MoRu$_6$Co (Cmm2), +0.8% uniaxial strain along [010]
functional: DFT-r2SCAN
density of states within about 0.2 eV of the Fermi energy: 0.960 states/eV per atom
ΔE vs. the undeformed cell: 1.312 meV atom⁻¹
σ (uniaxial, tension positive): 4.029 GPa

ZnO (I4/m)
functional: DFT-PBEsol
cell parameter a: 8.214 Å
lattice parameter c: 3.342 Å
theoretical density: 4.795 g/cm³
average nearest-neighbor distance: 1.900 Å
observed: ZnO (hexagonal (6mm), P63mc): density 5.68 g/cm³ (single crystal)

Y$_5$LiIn$_4$ (P4/mmm), +2.4% uniaxial strain along [100]
functional: DFT-r2SCAN
atomic volume: 26.3 Å^3/atom

Mg2HgZnTe4 (P3m1)
functional: mBEEF
atomic volume: 32.8 Å^3/atom

Ga$_3$AlPAs$_3$ (P3m1), +1% biaxial strain in the (10-10) plane
functional: GW (G0W0@PBEsol)
computed electronic band gap: 1.53 eV

Mg4Sn3 (Immm)
functional: DFT-r2SCAN
density of states within about 0.2 eV of the Fermi energy: 0.371 states/eV per atom

CsKUBr$_6$ (F-43m), +1.5% biaxial strain in the (111) plane
functional: DFT-PBEsol
atomic volume: 36.5 Å^3/atom

NbW$_2$Mo$_4$ (C2/m)
functional: CHGNet 0.3.0 (machine-learned potential)
atomic volume: 16.3 Å^3/atom